Calculated properties

According to r2SCAN, for one domain at 0 K, LaBiO3 (R3c) has a size of the longitudinal piezoelectric coefficient d along c of 4.5 pC/N.

At the r2SCAN+U, for one domain at 0 K level, Rb2V3O8 (P4bm) shows a size of the longitudinal piezoelectric coefficient d along c of 9.3 pC/N.